Computed values

α-cristobalite SiO2(101) slab with single (Q3) silanols at a coverage of 4.9 nm⁻², N atom (in C12H31AlN3; bonded to 2 C and Al) of reacted Al(NEt2)3 (turned into C12H31AlN3 (with H from the slab, on O)), adsorption density 0.61 nm⁻² by HSE06 ΔSCF on r²SCAN+rVV10 geometries (remark: not checked against measurements; other products may be lower) => core-level N 1s binding-energy shift (relative to N bonded to 2 C and Al in gaseous Al(NEt2)3) -0.16 eV
(0001)-oriented β-Si3N4 with surface concentrations of 6.0 × 10¹⁴ NH2/cm² and 6.0 × 10¹⁴ NH/cm², N atom (in C6H19HfN4; bonded to H, N and Hf; accepting an H bond from N) of the adsorbed product of the step N-Hf(NEtMe)3* + N2H4 → N-Hf(NEtMe)2(NHNH2)* + HNEtMe (earlier: Hf(NEtMe)4 binds at N-H and loses NEtMe as HNEtMe), adsorption density 0.67 nm⁻² by r²SCAN ΔSCF on r²SCAN+rVV10 geometries (remark: not checked against measurements; the product may have lower forms) => N 1s core-level shift with respect to N bound to 2 H and another N in gaseous N2H4 -3.88 eV, initial-state N 1s binding energy shift with respect to N bound to 2 H and another N in gaseous N2H4 -1.41 eV, ΔBE_final-state(N 1s) vs. N bonded to 2 H and N in N2H4(g) -2.47 eV
bare Ru(0001), N atom (bonded to 3 F, and to Ru of the surface) of intact adsorbed NF3, coverage 0.99 per nm² by RPBE ΔSCF on r²SCAN+rVV10 geometries (remark: not checked against measurements; at best metastable, as a reacted form is lower) => N 1s binding energy shift relative to N bonded to 3 F in gas-phase NF3, with the work function of the adsorbate-free surface added -4.81 eV
Si3N4 on the polar faces of Al0.25Ga0.75N, N atom (bonded to 1 H at 1.02 Å and 3 Si at 1.79 to 1.91 Å; 3.4 Å from the defect's centre; 3.2 Å into the amorphous Si3N4 from the interface at the metal face (0001) of Al0.25Ga0.75N) at an N vacancy (charge 0; spin moment 1 μB; 3.4 Å into the amorphous Si3N4 from the interface at the metal face (0001) of Al0.25Ga0.75N) in a stack by PBEsol ΔSCF on HSE06 geometries (remark: atoms' shifts narrowly missed their lab check; one small model of the interface; the mean of any spin-split line) => N 1s binding energy shift with respect to the same atom without the defect 2.05 eV
gallium nitride, H_i-Zn_Ga associate, charge 0, atom: N with 3 Ga at 1.91 to 1.95 Å and 1 Zn at 1.94 Å, 1.9 Å from the defect by PBEsol ΔSCF on r²SCAN geometries (remark: such values missed their lab check) => N 1s core-level shift relative to the perfect crystal -0.24 eV
monoclinic hafnium oxide [P2_1/c, no. 14], N_i-N_i associate, charge 0, atom: N with 1 N at 1.14 Å and 5 Hf at 2.33 to 2.91 Å, part of the defect by PBEsol ΔSCF on r²SCAN geometries (remark: such values missed their lab check) => N 1s BE shift referenced to the nitrogen-on-oxygen defect with charge -1 5.10 eV
clean a-InGaZnO4 slab, N atom (in C10H30N5Ta; bonded to 2 C and Ta, and to Ga of the surface; one of 2 alike) of reacted Ta(NMe2)5 (split into C8H24N4Ta (on Ga and O) and C2H6N (on Ga)), adsorption density 0.86 nm⁻² by PBEsol ΔSCF on r²SCAN+rVV10 geometries (remark: not checked against measurements; one small patch, and a learned potential made the glass; other products may be lower) => core-level N 1s binding-energy shift (relative to N bonded to 2 C and Ta in gaseous Ta(NMe2)5, the mean over its unlike such atoms) 1.28 eV
bare Mo(110), N atom (in H6NSi3; bonded to 3 Si, and to Mo of the surface) of reacted trisilylamine (split into H7NSi3 (on Mo) and 2 × H (on Mo)), coverage 0.89 per nm² by r²SCAN ΔSCF on r²SCAN+rVV10 geometries (remark: not checked against measurements; other products may be lower) => N 1s binding energy shift relative to N bonded to 3 Si in gas-phase SiH3(NSi2H6), with the work function of the adsorbate-free surface added -1.98 eV, initial-state N 1s CLS vs N bonded to 3 Si in SiH3(NSi2H6)(g), after adding Φ of the adsorbate-free surface 1.02 eV, relaxation contribution to the N 1s chemical shift relative to N bonded to 3 Si in the free SiH3(NSi2H6) molecule, after addition of the adsorbate-free substrate's work function -3.00 eV
clean (0001)-oriented α-Al2O3 surface, N atom (bonded to 2 C and Zr) of intact adsorbed ZrCp(NMe2)3, adsorption density 0.73 nm⁻² by HSE06 ΔSCF on r²SCAN+rVV10 geometries (remark: not checked against measurements; partly dissociated, with a bond stretched by over 18%; at best metastable, as a reacted form is lower) => N 1s core-level shift relative to N bonded to 2 C and Zr in gas-phase ZrCp(NMe2)3 -0.06 eV
wurtzite AlN [P63mc], Ta on Al's site, charge +2, atom: N with 1 Ta at 1.94 Å and 3 Al at 1.94 to 1.96 Å, 1.9 Å from the defect by r²SCAN ΔSCF (remark: such values missed their lab check) => N 1s core-level shift relative to the perfect crystal 1.74 eV, N 1s BE shift due to initial-state effects, relative to the perfect lattice 2.05 eV, core-hole screening component of the nitrogen 1s XPS chemical shift vs. the defect-free crystal -0.31 eV
BN [F-43m], interstitial H, charge +1, atom: N with 1 H at 1.01 Å and 3 B at 1.56 Å, 1.0 Å from the defect by r²SCAN ΔSCF (remark: such values missed their lab check) => N 1s core-level shift relative to the perfect crystal 1.47 eV, N 1s BE shift due to initial-state effects, relative to the perfect lattice 1.53 eV, core-hole screening component of the nitrogen 1s XPS chemical shift vs. the defect-free crystal -0.06 eV